Computed values

- gas-phase reaction VBr4 + NH3 → VBr3(NH2) + HBr: ωB97M-V magnitude of the imaginary vibrational frequency at the first-order saddle point 500 cm^-1, internuclear distance of the partially broken N-H bond in the activated complex 1.207 angstrom, internuclear distance of the partially broken V-Br bond in the activated complex 3.602 angstrom, length of the incipient Br-H bond at the first-order saddle point 1.766 angstrom, length of the incipient V-N bond at the first-order saddle point 1.934 angstrom
- gas-phase reaction Al(CH3)2Cl → Al(CH2)Cl + CH4: PBE0-D3(BJ) ν‡ (magnitude of the imaginary frequency) 1251 cm^-1, carbon-hydrogen distance in the activated complex (bond being broken) 1.677 angstrom, aluminum-carbon distance in the activated complex (bond being broken) 2.173 angstrom, transition-state C–H distance for the bond being formed 1.335 angstrom
- gas-phase reaction Nb(NtBu)(NEt2)3 + H2 → Nb(NtBu)H(NEt2)2 + HNEt2: PBE0-D3(BJ) magnitude of the imaginary vibrational frequency at the first-order saddle point 1145 cm^-1, TS H-H distance (bond cleaved) 0.988 angstrom, internuclear distance of the partially broken Nb-N bond in the activated complex 2.173 angstrom, length of the incipient N-H bond at the first-order saddle point 1.380 angstrom, length of the incipient Nb-H bond at the first-order saddle point 2.077 angstrom
- the gas-phase reaction Hf(OiPr)4 + NH3 → Hf(NH2)(OiPr)3 + iPrOH: PBE0-D3(BJ) magnitude of the imaginary vibrational frequency at the first-order saddle point 386 cm^-1, internuclear distance of the partially broken N-H bond in the activated complex 1.450 angstrom, internuclear distance of the partially broken Hf-O bond in the activated complex 2.258 angstrom, length of the incipient O-H bond at the first-order saddle point 1.091 angstrom, length of the incipient Hf-N bond at the first-order saddle point 2.224 angstrom
- the gas-phase reaction Si(NMe2)3(OiPr) → Si(NMe2)3(OH) + propene: PBE0-D3(BJ) magnitude of the imaginary vibrational frequency at the first-order saddle point 1593 cm^-1, internuclear distance of the partially broken C-H bond in the activated complex 1.284 angstrom, internuclear distance of the partially broken O-C bond in the activated complex 2.068 angstrom, length of the incipient O-H bond at the first-order saddle point 1.379 angstrom
- gas-phase reaction Ir(MeCp)(C2H4)2 + NH3 → Ir(NH2)(C2H4)2 + MeCpH: PBE0-D3(BJ) magnitude of the imaginary vibrational frequency at the first-order saddle point 558 cm^-1, internuclear distance of the partially broken N-H bond in the activated complex 1.562 angstrom, internuclear distance of the partially broken Ir-C bond in the activated complex 3.231 angstrom, length of the incipient C-H bond at the first-order saddle point 1.211 angstrom, length of the incipient Ir-N bond at the first-order saddle point 2.032 angstrom
- the gas-phase reaction Ag(OMe) → AgH + HCHO: PBE0-D3(BJ) magnitude of the imaginary vibrational frequency at the first-order saddle point 834 cm^-1, internuclear distance of the partially broken C-H bond in the activated complex 1.497 angstrom, internuclear distance of the partially broken Ag-O bond in the activated complex 2.360 angstrom, length of the incipient Ag-H bond at the first-order saddle point 1.795 angstrom
- gas-phase reaction Al(EtCp)I2 → AlHI2 + cyclo[C(CHCH3)CHCHCHCH]: PBE0-D3(BJ) (remark: a bond opens before this saddle, over an unknown barrier) ν‡ (magnitude of the imaginary frequency) 414 cm^-1, carbon-hydrogen distance in the activated complex (bond being broken) 1.946 angstrom, aluminum-carbon distance in the activated complex (bond being broken) 3.056 angstrom, transition-state Al–H distance for the bond being formed 1.639 angstrom